[DFT (LDA)] moncheite (PtTe₂), (101̄0) face, t_film = 7.0 Å (remark: doubtful: it includes the strain energy of another functional's geometry): surface energy per unit area = 0.64 J/m²
[DFT-r2SCAN] (101̄0)-oriented wurtzite MgTe surface, t_film = 11.9 Å: surface energy per unit area = 0.35 J/m²
[PBEsol+U] (110)-oriented rutile TiO₂ surface (P4₂/mnm, no. 136), t_film = 13.0 Å (remark: doubtful: it includes the strain energy of another functional's geometry): surface energy per unit area = 0.63 J/m²; vs experiment: TiO2 (rutile, P42/mnm): mean surface energy = 2.2 J/m² (surface enthalpy)
[DFT-PBEsol] Co-Pt-Al compound Co₂PtAl (Pmmm, no. 47), (110) face, t_film = 8.5 Å: surface energy per unit area = 1.81 J/m²
[PET-OMAD-S (machine-learned potential)] Mg-In compound Mg₅In (P6̄2m, no. 189), (101̄0) face, t_film = 4.8 Å: surface energy per unit area = 0.75 J/m²
[PET-OMat-S (machine-learned potential)] HfTaNbC3 (Imm2), (010) surface, 4.5 Å film: surface energy per unit area = 1.57 J/m²
[MEAM (force field)] (112̄0)-oriented hexagonal close-packed Rh surface, t_film = 8.2 Å: surface energy per unit area = 2.89 J/m²
[DFT (LDA)] zinc cadmium selenide (ZnCdSe₂) (R3m, no. 160), (112̄0) face, t_film = 8.3 Å (remark: doubtful: it includes the strain energy of another functional's geometry): surface energy per unit area = 0.42 J/m²
[PET-OMat-S (machine-learned potential)] aluminum gallium arsenide (AlGaAs₂) (P4/mmm, no. 123), (110) face, t_film = 10.7 Å: surface energy per unit area = 0.30 J/m²
[PET-OMAD-S (machine-learned potential)] TiAlC2 (R-3m), (10-10) surface, 4.4 Å film: surface energy per unit area = 2.51 J/m²
[PET-OMAD-S (machine-learned potential)] (101̄1)-oriented mitrofanovite Pt₃Te₄ surface (R3̄m, no. 166), t_film = 6.9 Å: surface energy per unit area = 0.73 J/m²
[PW91] (100)-oriented Co₂GeSi surface (P2₁, no. 4), t_film = 4.5 Å (remark: doubtful: it includes the strain energy of another functional's geometry): surface energy per unit area = 1.46 J/m²
[DFT-PBEsol] MgCdTe2 (R3m), (11-20) surface, 4.6 Å film: surface energy per unit area = 0.28 J/m²
[PET-OMat-S (machine-learned potential)] Pt-Ni-Zn compound PtNiZn₂ (Pmmm, no. 47), (110) face, t_film = 8.6 Å: surface energy per unit area = 1.28 J/m²
[DFT-PBE] (110)-oriented B2 RuAl surface (Pm3̄m, no. 221), t_film = 8.4 Å (remark: doubtful: it includes the strain energy of another functional's geometry): surface energy per unit area = 2.24 J/m²
[MACE-MPA-0+D3(BJ) (machine-learned potential)] (001)-oriented TiGe₂O₆ surface (C2, no. 5), t_film = 17.6 Å: surface energy per unit area = 0.73 J/m²